Simulation summary

[r2SCAN with HSE06 band edges] ZrO2 in Pca21, interstitial Cu (remark: further charges may be stable): (3+/2+) charge transition level above the VBM = 0.81 eV, (2+/+) charge transition level above the VBM = 2.02 eV, (2+/+) charge transition level below the CBM = 3.47 eV, (+/-) charge transition level above the VBM = 4.40 eV, (+/-) charge transition level below the CBM = 1.09 eV
[HSE06] zinc-blende GaAs in F-43m, In on Ga's site next to In on Ga's site: pairing energy (energy released on pairing) for EF at the VBM = -0.02 eV, pairing energy (energy released on pairing) for EF at midgap = -0.02 eV, pairing energy (energy released on pairing) for EF at the CBM = -0.02 eV, pairing energy (energy released on pairing) for neutral pair from neutral constituents = -0.02 eV
[r2SCAN+rVV10 with HSE06 band edges] kawazulite (Bi₂Te₂Se): p-type Fermi-level pinning energy relative to the valence band maximum = -0.09 eV, n-type pinning energy below the conduction band minimum = -0.24 eV
[HSE06] NaLa2OsO6 in P21/c, (010) surface, ending in O over O, from the bulk band edges: electron affinity (EA) = 3.0 eV
[DD-RSH-CAM] BaSi6ON8 in Imm2, N vacancy, site 4c at 0.23 0 0.44: (+/-) charge transition level above the VBM = 4.38 eV, (+/-) charge transition level below the CBM = 2.34 eV, (-/2-) charge transition level above the VBM = 5.68 eV, (-/2-) charge transition level below the CBM = 1.05 eV, (2-/3-) charge transition level above the VBM = 6.19 eV, (2-/3-) charge transition level below the CBM = 0.53 eV
[HSE06] 4H-SiC, complex formed by chlorine replacing carbon and nitrogen replacing carbon (ClC–NC): (3+/2+) charge transition level above the VBM = 1.38 eV, (3+/2+) charge transition level below the CBM = 1.76 eV, (2+/+) charge transition level above the VBM = 2.31 eV, (2+/+) charge transition level below the CBM = 0.83 eV, (+/0) charge transition level above the VBM = 2.56 eV, (+/0) charge transition level below the CBM = 0.58 eV
[r2SCAN+rVV10 with HSE06 band edges] orthorhombic ScInS₃ in Cmc2₁, indium vacancy defect (VIn): (3+/2+) charge transition level above the VBM = 0.10 eV, (3+/2+) charge transition level below the CBM = 2.58 eV, (2+/+) charge transition level above the VBM = 0.20 eV, (2+/+) charge transition level below the CBM = 2.47 eV, (+/-) charge transition level above the VBM = 1.04 eV, (+/-) charge transition level below the CBM = 1.63 eV
[HSE06] C in Fd-3m, B on C's site next to Si on C's site: defect magnetic moment μ in the q = +1 state = 0 μB, defect magnetic moment μ in the q = 0 state = 1 μB, defect magnetic moment μ in the q = -1 state = 0 μB
[r2SCAN+rVV10] cubic CdPo (111) surface in F4̄3m, Po-terminated, with Cd beneath and, on the other side, Cd-terminated, with Po beneath: mean specific surface energy = 0.66 J/m², azimuthally averaged mean surface stress (tensile > 0) = -0.3 N/m
[HSE06] Bi₀.₇₅Sb₁.₂₅Se₃ in Pnma, statistically disordered mixed crystal: computed bandgap energy = 1.4 eV
[r2SCAN] orthorhombic Sr₃Al₂Si₂ (001) surface in Immm, Sr-terminated, with Si beneath: directionally averaged tensile surface stress = 1.0 N/m
[r2SCAN] ScPt2In in Fm-3m, neutral Sc vacancy, Sc-rich: formation energy E_f = 3.5 eV
[r2SCAN] cubic Ca₂Pt₆B (100) surface in Fm3̄m, Ca₂Pt₂-terminated, with Pt₄B beneath and, on the other side, Pt₄B-terminated, with Ca₂Pt₂ beneath: mean specific surface energy = 1.75 J/m², azimuthally averaged mean surface stress (tensile > 0) = 2.4 N/m
[r2SCAN with HSE06 band edges] orthorhombic ordered Mg₀.₅Zn₀.₅O in Pmc2₁, lithium replacing magnesium (LiMg), under the most favorable growth conditions for the defect (remark: further charges may be stable): energy of formation for net charge +1 with the electron chemical potential at the VBM = 1.65 eV, energy of formation for net charge 0 with the electron chemical potential at the VBM = 1.42 eV, energy of formation for net charge -1 with the electron chemical potential at the VBM = 2.63 eV
[r2SCAN with HSE06 band edges] AlN, nickel interstitial defect (Niᵢ), under the most favorable growth conditions for the defect: ΔHf (EF = E_VBM + Eg/2) = 5.35 eV
[r2SCAN] InGaZnO4 in P2/m, Hf on In's site next to a vacancy of Zn, an ordered alloy: metastable (0/-) charge transition level above the VBM = 0.22 eV
[r2SCAN+rVV10] tetragonal PaCl₄ (101) surface in I4₁/amd, Cl-terminated, with Cl and 2 Cl beneath, from the bulk band edges: E_vac − E_VBM = 5.9 eV
[HSE06] cubic Y2O3 in Ia-3, Si on Y's site next to Si on Y's site (remark: the host may rearrange around Si_Y–Si_Y(-2)): defect magnetic moment μ in the q = -2 state = 0 μB
[r2SCAN+rVV10] monoclinic Sr₂SnSbAs (100) surface in P2₁/m, SnSb-terminated, with Sr beneath: occupied surface-state energy referenced to the valence band top = 0.11 eV, directionally averaged tensile surface stress = 0.3 N/m
[RPA+ on HSE06's orbitals] InP, magnesium hopping between interstitial positions, charge state +2: energy barrier for migration in three dimensions = 1.00 eV
[r2SCAN with HSE06 band edges] spinel Sn3N4 in Fd-3m, Si on N's site (remark: further charges may be stable): (3+/2+) charge transition level above the VBM = 1.57 eV, (3+/2+) charge transition level below the CBM = 0.07 eV, (2+/+) charge transition level above the VBM = 1.60 eV, (2+/+) charge transition level below the CBM = 0.03 eV, (+/0) charge transition level below the CBM = 0.01 eV
[r2SCAN] monoclinic Ca₃Al₂N₄ (010) surface in P2₁/c, N-terminated, with CaAl beneath: surface LUMO depth below the bulk conduction band minimum = 1.23 eV, directionally averaged tensile surface stress = 0.0 N/m
[r2SCAN] mullite-type Bi₂Al₄O₉: distance to the convex hull = 0.0 meV per atom, atomisation energy per atom = 5.63 eV/atom, calculated density = 6.21 g/cm³, SOC-corrected formation energy = -2.602 eV/atom [observed: density 6.12 g/cm³]
[r2SCAN+rVV10 with HSE06 band edges] wurtzite CdS, silver replacing cadmium (AgCd), under the most favorable growth conditions for the defect (remark: further charges may be stable): ΔHf (EF = E_VBM + Eg/2) = 0.68 eV